| Crystal | Space group | System | Functional | Remark | Result |
|---|---|---|---|---|---|
| amorphous 1:3:2 indium-gallium-zinc oxide | - | O atom (bonded to 2 Ga and 1 Zn; 2.79 Å from the defect) at an O vacancy (charge +2; the missing O was bonded to 1 In and 2 Ga; nearest metals Ga at 2.4 Å, In at 2.5 Å, Ga at 2.5 Å, Zn at 2.9 Å and Zn at 3.3 Å) | HSE06 on r2SCAN geometries | such values missed their lab check; a learned potential made the glass | ¹⁷O quadrupole coupling constant (C_Q) 4.05 MHz |
| diniobium nitride | P-31m, trigonal | migration of the Pt interstitial | r2SCAN meta-GGA | not checked against measurements; a lower, disordered structure isn't counted | activation energy for migration within the (001) plane 0.93 eV; migration barrier in all three dimensions 1.86 eV; solution energy at the highest saddle point, relative to bulk Pt 6.43 eV |